Calculated properties

1. amorphous InGaZnO4 of low density (5.24 g/cm³), H atom (neighbours Ga at 1.58 Å (which has 3 O); nearest O at 2.61 and 2.85 Å) at an O vacancy holding one H (charge +1; as H on metal; the missing O was bonded to 2 Ga and 1 Zn; nearest metals Ga at 1.8 Å, Ga at 2.1 Å, Zn at 2.7 Å, In at 3.6 Å and In at 3.9 Å): LAK on r2SCAN geometries (remark: such values missed their lab check, which had only other elements; a learned potential made the glass) NQCC C_Q for ²H 0.086 MHz, quadrupole asymmetry parameter η 0.05